Simulation summary

With LAK on r²SCAN geometries, we obtain for a Ga atom (with a share of the trapped electrons; neighbours O at 1.87, 1.89 and 1.94 Å; nearest metal Ga at 2.48 Å; 1.52 Å from the defect) at an O vacancy holding one H (charge -1; as H on metal; the missing O was bonded to 1 In and 2 Ga; nearest metals Ga at 1.5 Å, Ga at 1.7 Å, In at 2.7 Å, Zn at 3.1 Å and In at 3.5 Å) in amorphous In-Ga-Zn-O (In:Ga:Zn = 1:3:2) (remark: such values missed their lab check; a learned potential made the glass; metals trap two of the electrons, and in HSE06 such forms are almost never as stable as charge +1) a ⁷¹Ga quadrupolar coupling constant C_Q of 27.6 MHz and an electric-field-gradient (EFG) asymmetry η of 0.86.
With DFT (r2SCAN), we obtain for B on Al's site next to interstitial H in wurtzite AlN (P63mc) (charge +1, Cs symmetry, local vibrational mode: the highest of 3, mainly a stretch of N-H) a harmonic vibrational wavenumber of 3528 cm^-1, a harmonic wavenumber with deuterium substituted for the hydrogen atom of the defect of 2568 cm^-1 and a harmonic frequency ω with nitrogen-15 substituted for one nitrogen-14 atom at a distance of 1.01 Å from the defect's hydrogen of 3521 cm^-1.
Calculations on the N-Zn pair (N_Si–Zn_Si) in diamond cubic Si (Fd-3m) (charge -1, atom: N with 3 Si at 1.86 Å, part of the defect) with PBEsol ΔSCF on r²SCAN geometries (remark: such values missed their lab check; one k-point can split like atoms by about 0.3 eV) yield a N 1s core-level binding energy shift relative to substitutional N on the Si site in charge state -1 of 0.49 eV.
With harmonic transition-state theory on RPBE//rev-vdW-DF2, we obtain for the reaction iPr-amd* → CH3CH(CH3)NC(CH3)NC(CH3)CH3* + H* on Al/Ni-terminated NiAl(110) (iPr-amd: N,N'-diisopropylacetamidinate) a lg(k_fwd/s⁻¹) at 200 °C of -4.5, a lg(k_fwd/s⁻¹) at 300 °C of -1.6, a lg(k_fwd/s⁻¹) at 400 °C of 0.4 and a log10 of the backward rate constant in site⁻¹ s⁻¹ at 300 °C and unit coverages of 5.1.
Calculations on an As vacancy (V_As) in zinc-blende AlAs (charge +3) with DFT (r2SCAN) (remark: such values missed their lab check, which had only other elements) yield an Al 2p binding-energy shift from the defect-free crystal in the initial-state approximation (average of 4 atoms 3.1 Å from the defect center) of 1.45 eV.
Calculations on N on O's site in beta-Ga2O3 (C2/m) (on the O site with 3 Ga neighbours at a mean 1.91 Å, net spin 1 μB at charge +4 and 0 μB at charge +3) with DD-r²SCAN (remark: it has rearranged away from the named sites; the same atoms are lower as another defect; one charge is never the lowest (negative U); the spin is unsure; the host also self-traps holes; such barriers missed their lab check, and real ones can be far lower) yield a height of the crossing point above the initial-state minimum in the configuration coordinate diagram, hole capture at q = +3 of 0.00 eV and a Marcus hole-capture barrier, q = +3 of 0.00 eV.
With DFT (r2SCAN), we obtain for C on Al's site next to interstitial H in α-Al2O3 (R-3c) (charge +2, C1 symmetry, local vibrational mode: the highest of 6, mainly a stretch of O-H) (remark: may depend on the cell's size and k-points; rough, as the stretch pulls hard on its neighbours) a harmonic vibrational wavenumber of 2884 cm^-1, a harmonic wavenumber with deuterium substituted for the hydrogen atom of the defect of 2107 cm^-1 and a harmonic wavenumber after ¹⁶O → ¹⁸O isotopic substitution of one oxygen atom 1.01 Å from the defect's hydrogen of 2874 cm^-1.
With DFT (LDA), we obtain for rutile TiO2 ((110) film strained 25% of the way to the lattice of IrO2, space group P42/mnm) (remark: not checked against measurements) a calculated electronic band gap of 1.8 eV.
Calculations on the reaction Si-O + HF → Si-F + H-O of one molecule with one Si-O bond in amorphous Si40O70 (SiOₓ, x = 1.75) (at one 1.65 Å bond picked for a low transition state, with the attacked Si bonded to 3 O and 1 Si, and the leaving O to 2 Si at an angle of 135° to the bond) with PBE0-D3(BJ) on r²SCAN+rVV10 geometries (remark: not checked against measurements; the glass is a bond-switching model) yield a pre-reactive complex energy relative to the separated reactants (free molecule and empty glass) of -0.38 eV.
Calculations on O substituting for one Rh atom in the first layer of the Rh(110) surface (O relaxes off the site) with rev-vdW-DF2 (remark: this method missed its lab check on pure metals) yield a substitution energy of O for Rh (O referenced to gas-phase H2O minus H2, Rh to solid Rh) of 1.12 eV and an E_segr from a like site at 5.2 Å depth to this site (negative if exothermic) of -2.35 eV.
With DD-RSH-CAM, we obtain for an interstitial Fe atom (Fe_i) in B-Ta2O5 (remark: a lower state may be missing; less sure for a partly filled d or f shell; a charge may not be stable; this method missed its lab check) a charge-state transition level (+/2+) referenced to the VBM of 5.09 eV, a charge-state transition level (+/2+) under the CBM of 0.56 eV, a charge-state transition level (0/+) referenced to the VBM of 5.26 eV and a charge-state transition level (0/+) under the CBM of 0.39 eV.
Calculations on an antiparallel bilayer of HfSe2 in AbC AcB stacking (under a vertical pressure of 2 GPa, sites lettered from the bottom, anions in capitals) with HSE06 on r²SCAN+rVV10 geometries (remark: not checked against measurements) yield an average electrostatic potential at the top-layer atoms relative to the bottom-layer atoms of 54.3 mV.
With ωB97M-V//ωB97X-D3(BJ), we obtain for the gas-phase dissociation IrCp(CNMe)⁺ → IrCp + CNMe⁺ (CNMe: methyl isocyanide) (remark: not checked against measurements) a 0 K dissociation energy of 8.26 eV.
Calculations on a surface O atom (bonded to Si, and to Hf of the adsorbate; 0.4 Å below the adsorbate-free surface's top heavy atom) beside the adsorbed product of the step O-H* + Hf(NEtMe)4 → O-Hf(NEtMe)3* + HNEtMe on a-SiO2 functionalized with OH at 4.1 groups/nm² (coverage 0.69 per nm²) with PBEsol ΔSCF on r²SCAN+rVV10 geometries (remark: its lab check passed, but had no case like this; one small patch, and a learned potential made the glass; the surface is metastable, as it has a lower form; the product may have lower forms) yield an O 1s BE (vs. E_vac of the adsorbate-free surface, one-point calibration to experiment) of 536.77 eV and an O 1s relative binding energy (substrate line set to zero) of -1.40 eV.
Calculations on the gas-phase reaction Y(tfac)3 → Y(tfac)2 + tfac (tfac: trifluoroacetylacetonato) with a collision-limit estimate on PBE0-D3(BJ) (remark: not checked against measurements; the functionals disagree widely) yield a log10 of the upper-bound first-order rate constant (s⁻¹) in the high-pressure limit at 200 °C of -31.2, a log10 of the upper-bound first-order rate constant (s⁻¹) in the high-pressure limit at 300 °C of -22.1 and a log10 of the upper-bound first-order rate constant (s⁻¹) in the high-pressure limit at 400 °C of -15.7.
With PBE0-D3(BJ), we obtain for the gas-phase reaction AlH2(OEt) → AlH(OEt) + H (remark: not checked against measurements) a BDE at 298 K of 332.6 kJ/mol and a ΔS of reaction at T = 298 K and p = 1 bar of 117 J/(mol K).
Calculations on wurtzite Al0.67Sc0.33N with Be on 4.17% of the cation sites and O on 4.17% of the anion sites (stress-free, one quasi-random Al30Sc16Be2N46O2 cell, uniform polarization reversal through the layered hexagonal structure) with DFT (LDA) (remark: the same calculation in r2SCAN+rVV10 missed its lab check; real films switch at far lower fields) yield an intrinsic coercive field from the maximum slope of the switching path, forward of 7.8 MV/cm and an intrinsic coercive field for backward switching, from the steepest slope of the energy path of 8.6 MV/cm.
With PBEsol ΔSCF on HSE06 geometries, we obtain for a Si atom (bonded to 4 O at 1.58 to 1.62 Å; 5.9 Å into the amorphous SiO2 from the interface) in a stack of o-Hf0.5Zr0.5O2(100) on a-SiO2 (remark: atoms' shifts narrowly missed their lab check; one small model of the interface; the alloy is an ordered stand-in; the frozen core made Si's shifts 12% too large in test molecules) a Si 2p chemical shift from the average binding energy in the bulk-like region of the amorphous SiO2 of -0.15 eV, an initial-state Si 2p core-level shift with respect to the average line position inside the a-SiO2 of -0.17 eV and a final-state part of the Si 2p CLS (vs. a-SiO2 interior mean) of 0.02 eV.
With RPBE//r²SCAN+rVV10, we obtain for the etch step *WBr2 + *Br → WBr3(g) (the W is an adatom, and takes Br from the terrace) on W(110) with 0.9 Br per nm² on its terrace (1.13 nm² cell) (remark: not checked against measurements; the open-shell product is less sure) a reaction energy with the separated products as the final state of 5.15 eV and a product desorption energy of 4.29 eV.
Calculations on Br substituting for one Co atom 4.0 Å beneath the (0001) surface of ferromagnetic Co with BEEF-vdW on rescaled rev-vdW-DF2 geometries (remark: the same calculation in rev-vdW-DF2 missed its lab check on pure metals) yield a substitution energy with Br referenced to HBr(g) − ½ H2(g) and Co to ferromagnetic bulk Co of 3.35 eV.
With DFT (r2SCAN), we obtain for diffusion of interstitial H in trigonal Ta2C (P-3m1) (at the highest saddle for diffusion in three dimensions, H next to 1 C) a vibrational quantum of H for the lower of two modes orthogonal to the reaction coordinate (rigid host) of 265 meV and an energy ħω of the higher of the two H modes transverse to the diffusion path (frozen lattice) of 274 meV.
Calculations on La+Nb co-substituted ZrO2 with the tetragonal P42/nmc structure (cation-site fractions: 6.25% La, 6.25% Nb) (clamped to the polar phase's (001) plane at 0% biaxial strain, in its own lowest orientation, one quasi-random Zr28La2Nb2O64 cell) with DFT (r2SCAN) (remark: not checked against measurements) yield a shortest edge length of the pseudo-cubic unit cell of 5.108 Å, an intermediate pseudocubic lattice parameter of 5.131 Å and a length of the longest pseudocubic cell edge of 5.312 Å.
Calculations on the gas-phase dissociative electron attachment e⁻ + Me2S2 → CH3SSCH2 + H⁻ (parent molecule: dimethyl disulfide) with ωB97M-V//ωB97X-D3(BJ) (remark: not checked against measurements) yield a 0 K thermochemical threshold energy of 3.27 eV.
Calculations on an In atom (bonded to 6 O at 2.06 to 2.27 Å) in amorphous In-Ga-Zn-O (In:Ga:Zn = 3:2:1) (defect-free, quenched sample 2) with LAK on r²SCAN geometries (remark: such values missed their lab check, which had only other elements; a learned potential made the glass; the sign means little, as η is near 1) yield a ¹¹⁵In nuclear quadrupole coupling constant (C_Q) of -236 MHz.
Calculations on Ga,Nb-codoped polar orthorhombic Hf0.5Zr0.5O2 (Pca2₁) with 12.5% Ga and 12.5% Nb on the cation sites (stress-free, one quasi-random Hf12Zr12Ga4Nb4O64 cell) with DFT (LDA) yield a mean static relative permittivity at constant strain of 25.6, a static dielectric tensor component ε11 at fixed strain, with 1 along the long axis a of 20.9, a static dielectric constant along b at fixed strain of 28.2 and a static dielectric constant along the polar c axis at fixed strain of 27.7.
Calculations on an O atom (bonded to 2 In, 1 Ga and 1 Zn; 3.32 Å from the defect) at an O vacancy (charge 0; the missing O was bonded to 2 Ga and 1 Zn; nearest metals Ga at 1.3 Å, Zn at 1.9 Å, Ga at 2.5 Å, Ga at 3.1 Å and Zn at 3.4 Å) in amorphous InGaZnO4 with DFT (r2SCAN) (remark: not checked against measurements; a learned potential made the glass; with the core hole its sign may differ) yield an initial-state chemical shift of the O 1s binding energy from its mean in the defect-free film of -0.15 eV and an O 1s BE shift (initial state only, same atom, defective minus pristine) of -0.17 eV.
With HSE06 ΔSCF on r²SCAN+rVV10 geometries, we obtain for a C atom (in C9H24HfN3; bonded to 2 H, N and C; one of 3 alike) of the adsorbed product of the step Hf(NEtMe)4 → Hf(NEtMe)3* + NEtMe* on pristine wurtzite ZnO(10-10) (coverage 0.75 per nm²) (remark: its lab check passed, but had no case like this; the product may have lower forms) a C 1s BE (vs. E_vac of the adsorbate-free surface, one-point calibration to experiment) of 290.83 eV.
With r²SCAN+rVV10 on rev-vdW-DF2 geometries, we obtain for an ordered monolayer of the thiol C12H26S (R-SH → RS* + H*, R = dodecyl, H* on a surface anion) on bare rutile SnO2(110) (remark: this kind of calculation missed its lab check; sensitive to the slab's thickness; at one density or more, the slab's gap closes, so charge may pass between its sides) a most favourable monolayer density in terms of energy per molecule (of 2.33, 3.11 and 4.66) of 2.33 molecules/nm².
Calculations on a single Co adatom on In-substituted Ta(110) (In in 1/4 of the top layer) with r²SCAN+rVV10 (remark: functionals disagree on its spin; the added element's arrangement is assumed) yield a nearest Ta neighbor distance in the transition-state geometry of the most favorable hop of 2.37 Å, a perpendicular height at the transition state for the most favourable hop, referenced to the clean surface's highest atom of 1.55 Å, a net atomic charge from Bader analysis at the saddle of the easiest hop of -0.20 e and a Hirshfeld spin moment (absolute value) of the diffusing adatom at the top of the lowest hopping barrier of 2.03 μB.
Calculations on the gas-phase reaction LiEt → LiH + C2H4 with transition-state theory on PBE0-D3(BJ) (remark: not checked against measurements; the saddle lies below the separated products) yield a log10 of the HPL rate constant k∞ in s⁻¹ at 200 °C of 4.9, a log10 of the HPL rate constant k∞ in s⁻¹ at 300 °C of 6.3 and a log10 of the HPL rate constant k∞ in s⁻¹ at 400 °C of 7.3.
With LAK, we obtain for Ba5Sn3 (I4/mcm) (r2SCAN structure) (remark: its Fermi surface is small, so slight doping could change this greatly) a G/A (ballistic) across (001) of 0.0198 ×10¹⁵ S/m², a G/A (ballistic) across (100) of 0.0468 ×10¹⁵ S/m², a G/A (ballistic) across (110) of 0.0480 ×10¹⁵ S/m², a G/A (ballistic) across (101) of 0.0437 ×10¹⁵ S/m² and a G/A (ballistic) across (111) of 0.0461 ×10¹⁵ S/m².
Calculations on an adlayer of iPr-dad on Ni-terminated δ-Ni2Si(100) (axes b < a < c) (1.57 nm² cell, iPr-dad: 1,4-diisopropyl-1,4-diazabutadiene) with rev-vdW-DF2 (remark: the surface itself rearranges) yield a work function at an adsorbate density of 1.9 nm⁻² of 3.45 eV and an average QTAIM (Bader) charge per adsorbate at 1.9 nm⁻² of -0.60 e.